Crystal & Symmetry & Case & Functional & Strain-induced change in total energy [meV atom⁻¹] & Mean in-plane normal stress in the tension-positive convention [GPa] \\
\hline
SnSi2O6 & C2 & +0.75% biaxial strain in the (001) plane & PET-OMAD-S (machine-learned potential) & 0.257 & 0.389 \\
YSc2InN4 & P2/m & +0.75% biaxial strain in the (001) plane & GGA-PBEsol & 1.545 & 3.090 \\